Calculated properties

Ca-substituted GaSb (F-43m, 3.12% Ca occupancy on the Ga site, 5.5×10²⁰ cm⁻³), supercell with periodic neutral dopants, lattice constants from r2SCAN+rVV10 for the undoped host, 3m site, no spin-orbit by r2SCAN meta-GGA (remark: the same calculation in HSE06 missed its lab check; another form is close in energy, and other methods may prefer it) -> calculated doping-induced band gap change between the host-like band edges -0.020 eV
GaSb (F-43m) with Si on 6.25% of the Sb sites (1.1×10²¹ cm⁻³), periodic array of neutral dopants, at the undoped r2SCAN+rVV10 lattice, no spin-orbit coupling by r2SCAN meta-GGA (remark: the same calculation in HSE06 missed its lab check) -> calculated doping-induced band gap change between the host-like band edges 0.005 eV
InAlP₂ in space group P-4m2 doped to 3.4×10²⁰ cm⁻³ with S on the P sublattice (1.56% of sites), neutral dopants arranged periodically in an ordered alloy, fixed undoped r2SCAN cell, without spin-orbit interaction by TASK on r2SCAN geometries (remark: the same calculation in HSE06 missed its lab check; the band edge that is followed isn't the host's outermost in this method) -> calculated doping-induced band gap change between the host-like band edges -0.023 eV
cubic BN (F-43m) with C on 3.12% of the B sites (2.7×10²¹ cm⁻³), periodic array of neutral dopants, at the undoped r2SCAN lattice, site symmetry 3m, no spin-orbit coupling by r2SCAN meta-GGA (remark: not checked against measurements; other states lie between the host-like edges) -> calculated doping-induced band gap change between the host-like band edges -0.034 eV
anatase TiO2 (I41/amd) with Sn on 6.25% of the Ti sites (1.8×10²¹ cm⁻³), periodic array of neutral dopants, at the undoped r2SCAN lattice, no spin-orbit coupling by r2SCAN meta-GGA (remark: the same calculation in HSE06 missed its lab check) -> calculated doping-induced band gap change between the host-like band edges 0.078 eV
Sb-doped cubic SrTiO₃ (Pm-3m) with 12.5% of the Ti sites substituted (2.1×10²¹ cm⁻³), non-SOC calculation, ordered array of neutral impurities, host at its undoped r2SCAN lattice constants by r2SCAN meta-GGA (remark: the same calculation in HSE06 missed its lab check; forms that distort the whole host were lower) -> calculated doping-induced band gap change between the host-like band edges 0.391 eV
Hf-substituted GaAs (F-43m, 3.12% Hf occupancy on the Ga site, 6.9×10²⁰ cm⁻³), non-SOC calculation, ordered array of neutral impurities, host at its undoped r2SCAN lattice constants by r2SCAN meta-GGA (remark: the same calculation in HSE06 missed its lab check; dopant states pin the Fermi level, so the carrier count is an estimate) -> calculated doping-induced band gap change between the host-like band edges 0.148 eV
AlP (F-43m) with Se on 3.12% of the P sites (7.6×10²⁰ cm⁻³), periodic array of neutral dopants, at the undoped r2SCAN lattice, no spin-orbit coupling by TASK on r2SCAN geometries (remark: the same calculation in HSE06 missed its lab check) -> calculated doping-induced band gap change between the host-like band edges -0.017 eV
In-substituted GaP (F-43m, 3.12% In occupancy on the Ga site, 7.7×10²⁰ cm⁻³), non-SOC calculation, ordered array of neutral impurities, host at its undoped r2SCAN lattice constants by TASK on r2SCAN geometries (remark: the same calculation in HSE06 missed its lab check) -> calculated doping-induced band gap change between the host-like band edges -0.014 eV
2H-MoTe2 (P63/mmc) with Nb on 4.17% of the Mo sites (5.4×10²⁰ cm⁻³), bulk layered crystal, periodic array of neutral dopants, at the undoped r2SCAN+rVV10 lattice, no spin-orbit coupling by TASK on r2SCAN+rVV10 geometries (remark: the same calculation in HSE06 missed its lab check) -> calculated doping-induced band gap change between the host-like band edges -0.029 eV
Si₃Ge:Bi (P-4m2, [Bi] = 3.8×10²⁰ cm⁻³, 1.04% of Si sites), ordered alloy, neutral dopants (periodic supercell), site neighbored by 2 Si and 2 Ge, pristine r2SCAN lattice, site symmetry mm2, spin-orbit coupling excluded by HSE06 on r2SCAN geometries (remark: this method missed its lab check; another form is close in energy, and other methods may prefer it) -> calculated doping-induced band gap change between the host-like band edges -0.028 eV
cubic BN (F-43m) with Si on 6.25% of the B sites (5.3×10²¹ cm⁻³), periodic array of neutral dopants, at the undoped r2SCAN lattice, no spin-orbit coupling by r2SCAN meta-GGA (remark: the same calculation in HSE06 missed its lab check) -> calculated doping-induced band gap change between the host-like band edges -0.305 eV
4H-SiC (P63mc) with O on 2.78% of the C sites (1.3×10²¹ cm⁻³), periodic array of neutral dopants, site beside 4 Si (quasi-cubic), at the undoped r2SCAN lattice, site symmetry m, no spin-orbit coupling by r2SCAN meta-GGA (remark: not checked against measurements; another form is close in energy, and other methods may prefer it; other states lie between the host-like edges) -> calculated doping-induced band gap change between the host-like band edges 0.065 eV
rutile GeO2 (P42/mnm) with Ce on 2.08% of the Ge sites (7.5×10²⁰ cm⁻³), periodic array of neutral dopants, at the undoped r2SCAN lattice, site symmetry mmm, no spin-orbit coupling by r2SCAN meta-GGA (remark: the same calculation in HSE06 missed its lab check; another form is close in energy, and other methods may prefer it) -> calculated doping-induced band gap change between the host-like band edges 0.128 eV
2H-MoTe2 (P63/mmc) with Ta on 4.17% of the Mo sites (5.4×10²⁰ cm⁻³), bulk layered crystal, periodic array of neutral dopants, at the undoped r2SCAN+rVV10 lattice, no spin-orbit coupling by r2SCAN on r2SCAN+rVV10 geometries (remark: the same calculation in HSE06 missed its lab check) -> calculated doping-induced band gap change between the host-like band edges -0.016 eV
BP:Si (F-43m, [Si] = 2.7×10²¹ cm⁻³, 6.25% of the P sublattice), non-SOC calculation, ordered array of neutral impurities, host at its undoped r2SCAN lattice constants by TASK on r2SCAN geometries (remark: the same calculation in HSE06 missed its lab check) -> calculated doping-induced band gap change between the host-like band edges -0.137 eV
Bi-substituted GaN (P63mc, N-site dopant fraction 2.78%, dopant concentration 1.2×10²¹ cm⁻³), non-SOC calculation, ordered array of neutral impurities, host at its undoped r2SCAN lattice constants by TASK on r2SCAN geometries (remark: the same calculation in HSE06 missed its lab check; other states lie between the host-like edges) -> calculated doping-induced band gap change between the host-like band edges 0.141 eV
GaSb (F-43m) with Hg on 3.12% of the Ga sites (5.5×10²⁰ cm⁻³), periodic array of neutral dopants, at the undoped r2SCAN+rVV10 lattice, no spin-orbit coupling by r2SCAN meta-GGA (remark: the same calculation in HSE06 missed its lab check) -> calculated doping-induced band gap change between the host-like band edges -0.065 eV
BAs:Se (F-43m, [Se] = 1.1×10²¹ cm⁻³, 3.12% of the As sublattice), non-SOC calculation, ordered array of neutral impurities, host at its undoped r2SCAN lattice constants by r2SCAN meta-GGA (remark: the same calculation in HSE06 missed its lab check) -> calculated doping-induced band gap change between the host-like band edges -0.022 eV
Y-doped cubic SrTiO₃ (Pm-3m) with 12.5% of the Sr sites substituted (2.1×10²¹ cm⁻³), non-SOC calculation, ordered array of neutral impurities, host at its undoped r2SCAN lattice constants by LAK on r2SCAN geometries (remark: the same calculation in HSE06 missed its lab check; forms that distort the whole host were lower) -> calculated doping-induced band gap change between the host-like band edges 0.206 eV
Na-substituted ZnSe (F-43m, 3.12% Na occupancy on the Zn site, 6.9×10²⁰ cm⁻³), non-SOC calculation, ordered array of neutral impurities, host at its undoped r2SCAN lattice constants by TASK on r2SCAN geometries (remark: the same calculation in HSE06 missed its lab check) -> calculated doping-induced band gap change between the host-like band edges 0.028 eV
anatase TiO₂ (I41/amd) doped with Ta on 1.56% of the Ti sites (4.6×10²⁰ cm⁻³), non-SOC calculation, ordered array of neutral impurities, host at its undoped r2SCAN lattice constants by r2SCAN meta-GGA (remark: the same calculation in HSE06 missed its lab check) -> calculated doping-induced band gap change between the host-like band edges 0.035 eV
Sb-substituted GaN (P63mc, N-site dopant fraction 2.78%, dopant concentration 1.2×10²¹ cm⁻³), non-SOC calculation, ordered array of neutral impurities, host at its undoped r2SCAN lattice constants by HSE06 on r2SCAN geometries (remark: this method missed its lab check; other states lie between the host-like edges) -> calculated doping-induced band gap change between the host-like band edges 0.192 eV
InP (F-43m) with Ga on 3.12% of the In sites (6.1×10²⁰ cm⁻³), periodic array of neutral dopants, at the undoped r2SCAN+rVV10 lattice, no spin-orbit coupling by TASK on r2SCAN geometries (remark: the same calculation in HSE06 missed its lab check) -> calculated doping-induced band gap change between the host-like band edges -0.031 eV
CdTe (F-43m) with Br on 6.25% of the Te sites (9.0×10²⁰ cm⁻³), periodic array of neutral dopants, at the undoped r2SCAN+rVV10 lattice, no spin-orbit coupling by HSE06 on r2SCAN geometries (remark: this method missed its lab check) -> calculated doping-induced band gap change between the host-like band edges -0.126 eV
Y-substituted InAs (F-43m, 3.12% Y occupancy on the In site, 5.6×10²⁰ cm⁻³), periodically arranged neutral impurities, cell dimensions from r2SCAN+rVV10 for the undoped crystal, no spin-orbit interaction by r2SCAN meta-GGA (remark: the same calculation in HSE06 missed its lab check) -> calculated doping-induced band gap change between the host-like band edges 0.153 eV
diamond (Fd-3m) with Ge on 3.12% of the C sites (5.5×10²¹ cm⁻³), periodic array of neutral dopants, at the undoped r2SCAN lattice, no spin-orbit coupling by r2SCAN meta-GGA (remark: the same calculation in HSE06 missed its lab check) -> calculated doping-induced band gap change between the host-like band edges -0.343 eV
Na-substituted ZnSe (F-43m, 1.56% Na occupancy on the Zn site, 3.4×10²⁰ cm⁻³), non-SOC calculation, ordered array of neutral impurities, host at its undoped r2SCAN lattice constants by TASK on r2SCAN geometries (remark: the same calculation in HSE06 missed its lab check) -> calculated doping-induced band gap change between the host-like band edges -0.004 eV
InAlP2 (P-4m2) with Si on 6.25% of the Al sites (6.8×10²⁰ cm⁻³), ordered alloy, periodic array of neutral dopants, at the undoped r2SCAN lattice, no spin-orbit coupling by LAK on r2SCAN geometries (remark: the same calculation in HSE06 missed its lab check) -> calculated doping-induced band gap change between the host-like band edges -0.021 eV
MgZnO₂ (Pmc21) with 6.25% of the Zn sites occupied by Si (1.3×10²¹ cm⁻³), neutral dopants arranged periodically in an ordered alloy, fixed undoped r2SCAN cell, without spin-orbit interaction by r2SCAN meta-GGA (remark: the same calculation in HSE06 missed its lab check) -> calculated doping-induced band gap change between the host-like band edges -0.123 eV
AlAs (F-43m) with Se on 1.56% of the As sites (3.4×10²⁰ cm⁻³), periodic array of neutral dopants, at the undoped r2SCAN lattice, no spin-orbit coupling by TASK on r2SCAN geometries (remark: the same calculation in HSE06 missed its lab check) -> calculated doping-induced band gap change between the host-like band edges -0.026 eV
InAlP₂:Mg (P-4m2, [Mg] = 6.8×10²⁰ cm⁻³, 6.25% of In sites), neutral dopants arranged periodically in an ordered alloy, fixed undoped r2SCAN cell, without spin-orbit interaction by LAK on r2SCAN geometries (remark: the same calculation in HSE06 missed its lab check) -> calculated doping-induced band gap change between the host-like band edges 0.017 eV